Computed values

Calculations on NiGaTe (R-3m) with r²SCAN+rVV10 yield a C11 of 115 GPa, a C12 of 51.1 GPa, a C13 of 30.9 GPa, a C33 of 61.8 GPa, a C44 of 18.1 GPa and a C14 of 8.2 GPa.
Calculations on Ag4La5Mg4 (I4/m) with r2SCAN meta-GGA yield a main component Vzz of the EFG tensor at Mg of 0.79 ×10²¹ V/m², an asymmetry parameter of the electric field gradient at Mg of 0.26, a Mg quadrupolar coupling constant CQ (absolute value) of 3.82 MHz, a highest-frequency Mg NQR line of 1.13 MHz, a main component Vzz of the EFG tensor at Ag of 9.26 ×10²¹ V/m² and an asymmetry parameter of the electric field gradient at Ag of 0.80.
Calculations on PuS (R-3m) with r2SCAN meta-GGA yield a main component Vzz of the EFG tensor at S of -0.08 ×10²¹ V/m², an asymmetry parameter of the electric field gradient at S of 0.00, a S quadrupolar coupling constant CQ (absolute value) of 0.130 MHz and a highest-frequency S NQR line of 0.065 MHz.
Calculations on Br9TeW (P21/m) with r²SCAN+U+rVV10 yield a magnetic moment of 0.00 Bohr magnetons per atom.
Calculations on Ni4Y3Zn2 (Amm2) with r2SCAN meta-GGA yield a modulus of rigidity (G) of 32.3 GPa, a modulus of elasticity of 87.4 GPa, a Poisson's ratio of 0.35, a theoretical density of 6.82 g/cm³, a B of 98.3 GPa and a universal anisotropy index A^U of 0.40.
With r²SCAN+U, we obtain for AcMoO8P2 (P-3) a mean Bader basin volume V_Bader of Ac of 21.1 Å³, a mean Bader basin volume V_Bader of Mo of 13.1 Å³, a mean Bader basin volume V_Bader of P of 2.8 Å³ and a mean Bader basin volume V_Bader of O of 14.9 Å³.
Calculations on BaSr4Zn5 (P4/mmm) with r2SCAN meta-GGA yield a width of the energy range where the principal components of Re ε differ in sign of 0.00 eV and a mean imaginary dielectric constant ε₂ due to interband transitions at wavelengths of 800 to 2500 nm of 28.
With r2SCAN meta-GGA, we obtain for MoRh2Zn2 (Cmmm) an interband contribution to ε2 at 0.5 eV of 57, an interband contribution to ε2 at 0.75 eV of 43, an interband contribution to ε2 at 1 eV of 45, an interband contribution to ε2 at 1.25 eV of 41, an interband contribution to ε2 at 1.5 eV of 45 and an interband contribution to ε2 at 2 eV of 39.
Calculations on Gd2O6Ru (C2/c) with r2SCAN meta-GGA yield an average QTAIM charge of Gd of 2.20 e, an average QTAIM charge of Ru of 2.21 e and an average QTAIM charge of O of -1.10 e.
Calculations on ScSe5Y4 (I4/m) with r2SCAN meta-GGA yield a modulus of rigidity (G) of 37.4 GPa, a modulus of elasticity of 97.6 GPa, a Poisson's ratio of 0.31, a theoretical density of 5.69 g/cm³, a B of 84.4 GPa and a universal anisotropy index A^U of 3.6.
Calculations on BrI2Zr (Cmcm) with HSE06 hybrid DFT yield a calculated Eg of 0.61 eV.
Calculations on H5Na2O6Sb (P-1) with r2SCAN meta-GGA yield an electron occupation of the 5s subshell per antimony atom of 0.8, a Sb 5s-band center vs. VBM (occupied states) of -8.11 eV, an electron occupation of the 5p subshell per antimony atom of 1.2, a Sb 5p-band center vs. VBM (occupied states) of -4.56 eV, an electron occupation of the 2p subshell per oxygen atom of 5.1 and an O 2p-band center vs. VBM (occupied states) of -2.26 eV.
Calculations on AsLiS3Sr (P21/c) with r2SCAN meta-GGA yield a closest As–S contact distance of 2.25 Å, a closest Li–S contact distance of 2.50 Å and a closest Sr–S contact distance of 2.97 Å.
With r²SCAN+rVV10, we obtain for BiSn2Te3Y6 (C2/m) a C11 of 137 GPa, a C12 of 20.3 GPa, a C13 of 22.9 GPa, a C22 of 108 GPa, a C23 of 54.7 GPa and a C33 of 104 GPa.
Calculations on C28H37N3O9 (P1) with r²SCAN+rVV10 yield a conduction-band effective mass of 8.60 m₀.
With r²SCAN+rVV10, we obtain for GeLa2NSr (P4/mmm) an electron occupation of the 5d subshell per lanthanum atom of 1.9, an EF-referenced center of mass of the occupied La 5d partial DOS of -2.22 eV, an electron occupation of the 4f subshell per lanthanum atom of 0.2, an EF-referenced center of mass of the occupied La 4f partial DOS of -2.22 eV, an electron occupation of the 4s subshell per germanium atom of 1.5 and an EF-referenced center of mass of the occupied Ge 4s partial DOS of -7.99 eV.